When Cd2SnSiN4 (Pc) is calculated with DFT-PBE, the calculated electronic band gap is 0.61 eV.
We ran CHGNet 0.3.0 (machine-learned potential) on NiPdGe2 (P2_1/m) (+1.5% biaxial strain parallel to (010)) and found that its energy difference ΔE with respect to the unstrained lattice is 1.165 meV/atom and its mean in-plane stress (negative in compression) is 0.731 GPa.
We ran DFT (LDA) on GaAl2N3 (Immm) (+0.8% uniaxial strain along [100]) and found that its m_h* (harmonic average over directions) is 0.693 m₀, its energy difference ΔE with respect to the unstrained lattice is 0.854 meV/atom and its σ (uniaxial, tension positive) is 3.978 GPa.
We ran DFT-PBEsol on GaSr6P5 (P6_3/mcm) and found that its mass density is 3.357 g/cm^3, its mean nearest-neighbour distance is 2.749 Å, its cell parameter a is 7.592 Å, its lattice parameter c is 14.87 Å and its average first-shell bond length around the P site is 2.845 Å.
When Zr2HgCdS6 (R32) (-1.6% biaxial strain parallel to (0001)) is calculated with DFT (LDA), the conduction-band effective mass is 0.38 m₀.
When NiTiGeSi (Pmn2_1) (shear strain of +2.25% between the [001] and [100] directions) is calculated with PET-OMAD-S (machine-learned potential), the energy difference ΔE with respect to the unstrained lattice is 0.754 meV/atom and the shear stress component is 0.885 GPa.
We ran GW (G0W0@PBE) on 2H-AlCuO2 (P6_3/mmc) (+1.2% biaxial strain parallel to (0001)) and found that its calculated minimum direct band gap is 3.080 eV.
We ran DFT (LDA) on Y3ScCu4 (Im-3m) (-1.5% biaxial strain in the (001) plane) and found that its average DOS within approximately ±0.2 eV of the Fermi level is 0.617 states/eV per atom, its energy difference ΔE with respect to the unstrained lattice is 3.300 meV/atom and its mean in-plane stress (negative in compression) is -1.988 GPa.